First-principles data

Q: What does DFT-r2SCAN give for an O atom (bonded to 2 In and 1 Ga; 3.70 Å from the defect) at an O vacancy with one H 2.5 Å away (charge -1; as H on metal; the missing O was bonded to 2 Ga and 1 Zn; the metals nearest to the vacant site are Ga at 1.4 Å, Zn at 1.6 Å, Ga at 2.9 Å, Ga at 3.4 Å and Zn at 3.4 Å) in amorphous In-Ga-Zn oxide (In:Ga:Zn = 2:3:1) (remark: not checked against measurements; a learned potential made the glass; metals trap two of the electrons, and in HSE06 such forms are almost never as stable as charge +1; without the cell's charged background, about 0.2 eV higher per unit of positive charge; with the core hole its sign may differ)?
A: The initial-state O 1s core-level shift (CLS) from the mean O binding energy in the defect-free film is -0.50 eV and the initial-state contribution to the O 1s binding energy shift, referenced to the same atom with no defect present is -0.11 eV.

Q: What does HSE06-D3(BJ)//r²SCAN+rVV10 give for the etch step *TiBr3 + HBr(g) → *TiBr3-Br + H (on 1 O), where Br is shared with Ti (HBr splitting its H-Br bond; once the site has reacted with 3 HBr) on bare anatase TiO2(001) (1.28 nm² cell) (remark: not checked against measurements; a higher saddle may lie on the way; the product isn't quite the equation's; the saddle covers only a later part of the step; the saddle covers only part of the step; the surface is metastable, as it has a lower form)?
A: The E_a,rev (from an intermediate) is 1.19 eV.

Q: What does DFT-r2SCAN give for Cr_Mo in Mo3Si [Pm-3n, #223] (remark: not checked against measurements)?
A: The dissolution energy of Cr with elemental bulk Cr and Mo as reference states is 0.53 eV.

Q: What does DFT-r2SCAN give for an O atom (bonded to 2 In and 1 Zn; to 2 In, 1 Ga and 1 Zn without the defect; 3.10 Å from the defect) at interstitial H (charge +1; as a hydroxyl; nearest metals Zn at 2.5 Å, In at 2.7 Å, Zn at 2.7 Å, In at 2.8 Å and In at 3.5 Å) in amorphous In-Ga-Zn-O (In:Ga:Zn = 2:1:2) (remark: not checked against measurements; a learned potential made the glass; includes a lasting rearrangement of the glass; without the cell's charged background, about 0.2 eV higher per unit of positive charge; with the core hole its sign may differ)?
A: The initial-state O 1s core-level shift (CLS) from the mean O binding energy in the defect-free film is -0.61 eV and the initial-state contribution to the O 1s binding energy shift, referenced to the same atom with no defect present is -0.38 eV.

Task: estimate the rev-vdW-DF2 result for the reaction AlH2(Cp)* → AlH2* + (Cp)* on Al-terminated Ni2Al3(10-11) (remark: this method missed its lab check; an adsorbate's ring lies on the surface, and has nearly left its metal; an earlier saddle may be higher; no saddle was found on the path).
Answer: activation energy along the proposed path, from the adsorbed reactant 0.24 eV

Task: estimate the r²SCAN+rVV10//rev-vdW-DF2 result for the dissociation of adsorbed SiH3Cl into adsorbed SiH2Cl and H on the Ni-covered, Si-terminated NiSi2(111) surface (15.6 Ni nm⁻²) (A = 1.15 nm²) (remark: the same calculation in rev-vdW-DF2 missed its lab check on clean surfaces' barriers; it binds differently on the clean surface).
Answer: TS energy shift, covered minus clean surface, gas-referenced -2.30 eV

Task: estimate the rev-vdW-DF2 result for the band of the bend of SiH bonded to two Ge and Si (the lower in wavenumber of 2 such; one mode per cell) at the reacting site after the step SiH2* → SiH* + H* (bridging neighbouring atoms of two dimers in one row (Ge and Ge)) on otherwise clean Si(001)-2×1 (2.4 nm² cell) (remark: the product may have lower forms).
Answer: harmonic frequency 451 cm^-1

Task: estimate the HSE06 on r²SCAN geometries result for a Ga atom (bonded to 4 O; 3.46 Å from the defect) at an O vacancy holding two H (charge +2; as one H on metal and a hydroxyl; the missing O was bonded to 2 Ga and 2 Zn; nearest metals Zn at 1.5 Å, Ga at 1.9 Å, Zn at 2.2 Å, Ga at 2.3 Å and Ga at 3.3 Å) in amorphous In-Ga-Zn-O (In:Ga:Zn = 1:3:2) (remark: such values missed their lab check; a learned potential made the glass).
Answer: NQCC C_Q for Ga-71 16.8 MHz

Task: estimate the DD-PBE0 on HSE06 geometries result for N on O's site next to Zn on Sn's site in rutile SnO2 [P42/mnm] (charge -2, spin 1/2, about C2v symmetry, nucleus: O with 3 Sn at 2.06 to 2.09 Å, 2.96 Å from the atom with the most spin, mean of 4 alike).
Answer: ¹⁷O Fermi contact term -3.03 MHz, ¹⁷O dipolar hyperfine coupling T (A∥ = a_iso + 2T) -2.13 MHz, nuclear quadrupole coupling constant of ¹⁷O 6.49 MHz and Voronoi atomic spin population ρ 0.011 electrons

Task: estimate the DFT (LDA) result for a bilayer of HfSSe (Se-Hf-S from the bottom) on ZrS2 midway between AbC AcB and AbC BaC stacking (sites lettered from the bottom, anions in capitals, strained to a common lattice) (remark: not checked against measurements).
Answer: energy difference relative to the AbC AcB stacking configuration 15.45 meV per unit cell, vertical distance between the nearest atomic planes of adjacent layers 2.997 Å and potential step ΔV (upper minus lower vacuum) 95.2 mV

Task: estimate the DFT-r2SCAN result for an NbOI2-type monolayer of NbOCl2 (at -2% biaxial strain, uniform polarization reversal at fixed lattice) (remark: not checked against measurements).
Answer: energy barrier for polarization switching 1.08 meV per 8-atom cell

Task: estimate the PBEsol ΔSCF on r²SCAN+rVV10 geometries result for a Cl atom (bonded to Si, and to Ir of the surface) of intact adsorbed SiH3Cl on Ir(111) slab with a p(2×2) array of O adatoms in threefold fcc positions (¼ monolayer) (0.98 nm⁻² coverage) (remark: not checked against measurements; at best metastable, as a reacted form is lower).
Answer: Cl 2p3/2 binding energy shift relative to Cl bonded to Si in gas-phase SiH3Cl (work function of the adsorbate-free surface added) -0.94 eV

Q: What does r²SCAN+rVV10 give for Sc/Mo-codoped ZrO2 in the antipolar Pbca phase, 6.25 cation% Sc and 3.12 cation% Mo (fully relaxed Zr29Sc2MoO64 supercell, one special quasi-random structure)?
A: The Sc effective coordination number is 6.8, the average bond length l_av of Sc is 2.168 Å, the Zr effective coordination number is 6.8, the average bond length l_av of Zr is 2.146 Å, the Mo effective coordination number is 6.5 and the average bond length l_av of Mo is 1.978 Å.

Q: What does binary-encounter-Bethe (BEB) theory on G0W0 levels//ωB97X-D3(BJ) give for gaseous AlCl(OtBu) (name: (tert-butoxo)chloroaluminium) (remark: this method missed its lab check)?
A: The peak total electron-impact ionisation cross-section is 19.7 Å².

Task: estimate the DFT-HSE06 result for the (Zr_Al–Zr_Al) defect complex in wurtzite AlN (charge +1, spin 1/2, about Cs symmetry, nucleus: N with 3 Al at 1.87 to 1.89 Å and 1 Zr at 2.09 Å, 2.09 Å from the atom with the most spin, mean of 2 alike).
Answer: integrated p spin density inside the atomic PAW sphere 0.018 electrons

Q: What does HSE06 on r²SCAN geometries give for InGaZnO4 in the R3m structure with 25% Pb occupancy of the In positions (dopant density 3.1×10²¹ cm⁻³) (Ga/Zn layer-ordered crystal, periodic neutral dopants, pristine r2SCAN cell, no SOC) (remark: not checked against measurements; its carriers are neither clearly free nor bound)?
A: The computed average energy above E_v of the dopant-induced gap band in the majority-spin channel is 2.18 eV, the computed lowest energy of the dopant-induced majority-spin band in the gap, referenced to the top of the valence band is 1.30 eV, the computed upper edge of the majority-spin impurity band in the gap, measured from the valence band maximum is 2.47 eV, the occupancy of the majority-spin in-gap impurity band is 96 %, the fraction of the majority-spin in-gap impurity band localized on Pb is 39 % and the degree of localisation of the majority-spin in-gap impurity band on the atoms neighbouring Pb is 52 %.

Q: What does DFT-r2SCAN give for an O atom (bonded to 4 In; 3.82 Å from the defect) at interstitial H (charge -1; as a hydroxyl; nearest metals In at 2.5 Å, In at 2.5 Å, In at 2.6 Å, In at 2.8 Å and In at 3.2 Å) in amorphous indium-gallium oxide (3:1 In:Ga) (remark: such values missed their lab check; a learned potential made the glass; metals trap two of the electrons, and in HSE06 such forms are almost never as stable as charge +1; includes a lasting rearrangement of the glass)?
A: The nuclear quadrupole coupling constant C_Q of ¹⁷O is -3.57 MHz and the electric-field-gradient (EFG) asymmetry η is 0.80.

Task: estimate the HISS result for interstitial H near the interface of Si3N4 on the polar faces of GaN (z = 4.9 Å into the GaN from interface 2, GaN N face (000-1) against Si3N4, coordination 1 N (q = +1) and 3 Ga (q = -1)) (remark: one site in one model; the same calculation in HSE06 missed its lab check).
Answer: effective correlation energy U for defect charge q = 0 -2.65 eV

Q: What does r²SCAN ΔSCF on r²SCAN+rVV10 geometries give for an O atom (bonded to C and Si, and to Hf of the surface) of intact adsorbed SiMe3(OMe) on fluorinated monoclinic HfO2(-111) surface (18.3 F/nm²) (0.76 nm⁻² coverage) (remark: its lab check passed, but had no case like this; the surface is metastable, as it has a lower form; a bond of the surface opens)?
A: The BE(O 1s) relative to E_vac of the surface prior to adsorption (single-line experimental calibration) is 540.15 eV, the XPS chemical shift of O 1s from the substrate component is 2.31 eV, the initial-state term of ΔE_B(O 1s) relative to the substrate line is 1.39 eV and the ΔBE_final(O 1s) vs. substrate peak is 0.92 eV.

Task: estimate the HSE06 on r²SCAN geometries result for a Ga atom (bonded to 5 O; to 6 O without the defect; 2.34 Å from the defect) at an O vacancy holding one H (charge +1; as H on metal; the missing O was bonded to 1 In, 2 Ga and 1 Zn; nearest metals Ga at 1.8 Å, Zn at 2.1 Å, Ga at 2.3 Å, In at 2.4 Å and Ga at 3.5 Å) in amorphous In-Ga-Zn-O (In:Ga:Zn = 1:4:1) (remark: such values missed their lab check; a learned potential made the glass).
Answer: NQCC C_Q for Ga-71 18.7 MHz

Task: estimate the HISS result for an N vacancy decorated with 2 F atoms in the interfacial region of Al2O3 on Al0.25Ga0.75N(0001) (d = 1.5 Å into Al0.25Ga0.75N, interface 1: Ga-polar Al0.25Ga0.75N(0001)/Al2O3) (remark: one site in one model; the defect moves or rebonds away from this site; not checked against measurements).
Answer: binding energy of 2 F relative to free atoms (positive = bound), in charge state +2 before and after 6.65 eV

Task: estimate the DFT-r2SCAN result for an O atom (neighbours Ga at 1.86 Å (which has 3 O), Zn at 2.01 Å (4 O), Zn at 2.04 Å (4 O), Zn at 2.06 Å (4 O); H at 2.14 Å; 2.14 Å from the defect) at an O vacancy with one H 3.4 Å away (charge 0; as H on metal; the missing O was bonded to 2 Ga and 1 Zn; the metals nearest to the vacant site are Ga at 1.3 Å, Ga at 2.0 Å, Zn at 2.6 Å, Zn at 3.1 Å and Zn at 3.4 Å) in amorphous In-Ga-Zn oxide (In:Ga:Zn = 1:1:2) (remark: not checked against measurements; a learned potential made the glass; this form is never the stable one in HSE06).
Answer: ¹⁷O Fermi contact term -44.3 MHz, ¹⁷O HFC tensor principal value of least magnitude -31.1 MHz, intermediate-magnitude principal component of the oxygen-17 hyperfine interaction -31.4 MHz and ¹⁷O hyperfine tensor eigenvalue of greatest magnitude -70.6 MHz

Task: estimate the LAK with a full core hole on r²SCAN geometries result for an O atom (neighbours Ga at 1.86 Å (which has 5 O), Ga at 1.88 Å (5 O), Zn at 2.10 Å (4 O), In at 2.14 Å (6 O)) in amorphous In-Ga-Zn-O (In:Ga:Zn = 2:1:1) (undefected host, quenched structure no. 8, broadening width 1 eV, energies corrected to reproduce the experimental peak in ZnO) (remark: such values missed their lab check; a learned potential made the glass).
Answer: oxygen K-edge XAS onset (0.25 Mb cross-section threshold) 533.04 eV, centroid energy of the O K-edge absorption spectrum between 528 and 548 eV 538.89 eV, O K-edge XAS peak position (1st of 2 peaks) 535.0 eV and absorption peak position E_peak at the O K edge (peak 2 of 2) 537.7 eV

Task: estimate the HSE06 ΔSCF result for an O atom (bonded to 2 Al at 1.82 to 1.91 Å and 1 Ga at 1.95 Å; 3.6 Å from the defect's centre; 1.2 Å into the amorphous Al2O3 from the interface) at a Ga dangling bond (backed by two As and one O) with added Cl (charge 0; 0.2 Å into the GaAs from the interface) in a stack of Ga-terminated GaAs(001) capped with Al2O3 (remark: atoms' shifts narrowly missed their lab check; one small model of the interface).
Answer: O 1s CLS vs. mean BE inside defect-free a-Al2O3 -0.67 eV

Q: What does rev-vdW-DF2 give for SiIOH* → SiOH* + I* on the Si-terminated Mo5Si3(110) surface?
A: The length of the breaking Si-I bond in the transition state is 2.82 Å, the magnitude of the imaginary frequency at the transition state in the rigid-slab approximation is 64 cm^-1, the transition-state net Bader charge of the adsorbate is -0.25 e and the zero-point vibrational energy correction to the forward reaction barrier is -0.02 eV.

Task: estimate the LAK with a full core hole on r²SCAN geometries result for an O atom (neighbours Ga at 1.76 Å (which has 4 O), Ga at 1.77 Å (4 O); 3.58 Å from the defect) at an O vacancy (charge +2; the missing O was bonded to 3 Ga and 1 Zn; nearest metals Ga at 2.4 Å, Ga at 2.4 Å, Ga at 2.5 Å, Zn at 2.7 Å and Zn at 3.0 Å) in amorphous gallium-zinc oxide (2:1 Ga:Zn) (spectrum broadened by 1 eV, photon energies calibrated using the experimental ZnO peak) (remark: not checked against measurements; a learned potential made the glass; includes a lasting rearrangement of the glass).
Answer: maximum cross-section σ_max of the 1st of 4 O K-edge absorption peaks 0.93 Mb, absolute height of the 2nd of 4 peaks in the oxygen K-edge absorption spectrum 0.80 Mb, σ_abs at the 3rd of 4 O K-edge peaks 0.81 Mb and O K-edge absorption cross section at the 4th of 4 peaks 0.44 Mb

Task: estimate the optB88-vdW//rev-vdW-DF2 result for C2H5 adsorbed on the (111) face of rhodium already covered with 1.9 cyclopentadienyl ligands per square nanometer (A = 1.57 nm²) (remark: the same calculation in rev-vdW-DF2 missed its lab check on clean surfaces; the clean surface's cell may differ in width).
Answer: adsorption energy penalty vs. the clean surface (positive = weaker binding) -0.01 eV

Task: estimate the DFT-r2SCAN result for a Ga atom (bonded to 5 O; 3.10 Å from the defect) at interstitial H (charge +1; as a hydroxyl; nearest metals Ga at 2.3 Å, In at 2.7 Å, Ga at 3.1 Å, In at 3.3 Å and Ga at 3.3 Å) in amorphous indium-gallium oxide (1:2 In:Ga) (remark: not checked against measurements; a learned potential made the glass; without the cell's charged background, about 0.2 eV higher per unit of positive charge; with the core hole its sign may differ).
Answer: initial-state Ga 1s core-level shift (CLS) from the mean Ga binding energy in the defect-free film 0.45 eV and initial-state contribution to the Ga 1s binding energy shift, referenced to the same atom with no defect present 0.09 eV

Q: What does r²SCAN+rVV10 give for F at the coincidence interface of Ru(0001) with two sheets of graphene (interfacial area of 0.82 nm² per solute, 13:16 surface-cell matching, rotated 13.9°, strains of -1% and -1% applied to the graphene) (remark: the same calculation in r2SCAN missed its lab check; an idealized interface, with no sites tried inside the graphene)?
A: The Rice-Wang cohesion enhancement per segregant atom on the graphene fracture face (negative values indicate embrittlement) is 0.81 eV and the change in the work of separation per unit interface area, solute segregated to the graphene fracture surface is 0.16 J/m^2.

Q: What does DFT-r2SCAN give for Si_Ga substitutional defect at a 90° Shockley partial with P core in GaP [F-43m, #216] (Burgers vector 1/6⟨112⟩, line along ⟨110⟩, glide plane (111), core structure: glide set, with the double-period reconstruction, one defect per 15.4 Å of line) (remark: this method missed its lab check in Si; includes the potential of a charged line, which depends on the cell)?
A: The defect–dislocation interaction energy, attraction counted as positive, Fermi energy 0.45 eV above the valence band edge is 0.05 eV and the defect–dislocation interaction energy, attraction counted as positive, Fermi energy 1.15 eV above the valence band edge is 1.10 eV.

Q: What does r²SCAN ΔSCF on HSE06 geometries give for a Si atom (bonded to 1 O at 1.69 Å, 1 S at 2.04 Å, 1 Si at 2.31 Å and 1 Ge at 2.32 Å; bonded to the added S; 0.7 Å into the Si0.75Ge0.25 from the Si0.75Ge0.25/SiO2 interface at the channel's upper face) at a Si dangling bond (backed by one Ge, one O and one Si) with added S (charge -1; 0.2 Å into the Si0.75Ge0.25 from the Si0.75Ge0.25/SiO2 interface at the channel's upper face) in a stack of HfO2/SiO2 on (001) Si0.75Ge0.25 coherently strained to silicon (remark: atoms' shifts narrowly missed their lab check; one small model of the interface; the alloy is an ordered stand-in; the frozen core made Si's shifts 12% too large in test molecules)?
A: The Si 2p chemical shift relative to the same atom in the absence of the defect is -0.65 eV.

Task: estimate the HSE06+rVV10 on r²SCAN+rVV10 geometries result for a single Re adatom on freestanding 1H-MoS2 monolayer with a vertical O_S + O_S substitutional pair (remark: the same calculation in r2SCAN+rVV10 missed its lab check).
Answer: depth of the deepest binding site below the free-atom energy (positive if bound) 3.32 eV, transition-state energy for penetration relative to the free atom -0.21 eV, most favourable site energy, adatom on the perfect sheet taken as zero -2.00 eV and relative energy of the pass-through transition state (zero: adatom on pristine sheet) 1.11 eV